Computed values

Task: estimate the transition-state theory on r²SCAN+rVV10 result for the reaction MoOCl4 → MoCl4* + O* on bare Mo(110) (1.12 nm² cell, gas at 10 Pa) (remark: this method missed its lab check on sticking probabilities; a higher saddle may lie on the way; a lower, reacted state exists; a structure isn't fully relaxed; an unconfirmed saddle; with estimated vibrations).
Answer: log10 of the net rate per site in s⁻¹, ignoring competing reactions (150 °C) 4.2, log10 of the net rate per site in s⁻¹, ignoring competing reactions (250 °C) 4.2, log10 of the net rate per site in s⁻¹, ignoring competing reactions (350 °C) 4.1 and log10 of the net rate per site in s⁻¹, ignoring competing reactions (450 °C) 4.1

Q: What does r²SCAN give for the CsCl-type NiAl(110) / 4 atomic planes of hcp Ru(0001) / CsCl-type NiAl(110) junction (bottom-up layer order, 7:13:7 surface-cell ratio, up to 1.4% applied strain, close-packed rows parallel) (remark: an idealized interface)?
A: The net Bader charge per area of the lower NiAl is 5.2 e/nm², the net Bader charge per area of the Ru is -10.5 e/nm² and the net Bader charge per area of the upper NiAl is 5.2 e/nm².